{"formula": "ordered Ba₀.₇₅Ca₀.₂₅Te", "sg": "P2/c, No. 13", "case": "V(Ba)⁰ defect (site 2 of 3), calculated in a cell of 32 atoms", "xc": "GGA-PBEsol", "remark": "doubtful: the moment doesn't fit the electron count, so bands are partly filled on this k-mesh", "net spin magnetic moment per cell [μ_B]": 1.159, "highest spin moment of any atom [μ_B]": 0.127}
{"formula": "Ta₃W₄(101) surface", "sg": "I4/mmm, No. 139", "case": "9.5 Å thick layer", "xc": "GGA-PBEsol", "surface energy γ [J/m2]": 3.87}
{"formula": "Al₅CoCu(112̄0) surface", "sg": "R3m, No. 160", "case": "7.0 Å thick layer", "xc": "MACE-MPA-0 (machine-learned potential)", "surface energy γ [J/m2]": 1.19}
{"formula": "ordered In₀.₆Al₀.₄Sb(100) surface", "sg": "I4̄m2, No. 119", "case": "4.5 Å thick layer", "xc": "GGA-PBEsol", "EA [eV]": 4.00}